optB86b-vdW on r2SCAN geometries gives Pd impurity in WC (tungsten monocarbide) (P-6m2) (chemical-potential range limited by precipitation of the pure elements or by vacancies forming spontaneously, without other compounds as competing phases) (remark: the same calculation in r2SCAN missed its lab check; this route is in doubt) an activation energy for C-vacancy-mediated diffusion at equilibrium under W-rich conditions, referenced to the most stable site of 8.70 eV and an equilibrium activation energy Q for diffusion via C vacancies in the C-rich limit, measured from its lowest-energy site of 10.18 eV.
r2SCAN with half a core hole predicts that an O atom (neighbours Zn at 1.90 Å (which has 4 O), Zn at 1.98 Å (4 O), Zn at 2.00 Å (4 O), Ga at 2.11 Å (5 O)) in amorphous In-Ga-Zn oxide (In:Ga:Zn = 2:1:3) (defect-free, quenched sample 3, 1 eV broadening, energy scale calibrated to ZnO's measured peak) (remark: such values missed their lab check; a learned potential made the glass) has an onset energy of the oxygen K-edge NEXAFS spectrum at the 0.25 Mb level of 531.87 eV, a center of gravity of the O K-edge absorption from 528 to 548 eV of 539.06 eV, an energy position of peak 1 of 4 in the O K-edge X-ray absorption near-edge structure of 536.2 eV, an energy of the 2nd of 4 peaks in the O K-edge XANES of 538.3 eV, an O K-edge XAS peak energy E_peak (3rd of 4) of 540.1 eV and a photon energy of the 4th of 4 absorption maxima at the oxygen K edge of 543.6 eV.
DFT (r2SCAN) gives a Zn atom (bonded to 3 O; to 4 O without the defect; 1.65 Å from the defect) at an O vacancy (charge 0; the missing O was bonded to 1 In and 3 Zn; nearest metals Zn at 1.5 Å, Zn at 1.6 Å, Zn at 1.6 Å, In at 2.4 Å and Zn at 3.6 Å) in a-InGaZnO (In:Ga:Zn = 1:1:4) (remark: not checked against measurements; a learned potential made the glass; with the core hole its sign may differ) an initial-state ΔBE(Zn 1s) vs. the Zn mean in the defect-free film of 0.64 eV and a Zn 1s binding energy shift in the initial-state approximation, relative to the same atom without the defect of 1.00 eV.
DFT (r2SCAN) predicts that a Ga atom (with a share of the trapped electrons; neighbours O at 1.87, 1.90 and 1.91 Å; nearest metal Ga at 2.65 Å; 1.56 Å from the defect) at an O vacancy (charge 0; the missing O was bonded to 3 Ga; nearest metals Ga at 1.5 Å, Ga at 1.6 Å, Ga at 2.2 Å, Ga at 3.1 Å and Zn at 3.5 Å) in amorphous Ga-Zn oxide (Ga:Zn = 5:1) (remark: a learned potential made the glass) has a sphere-projected s population difference for the same atom (defective minus defect-free) of 0.10.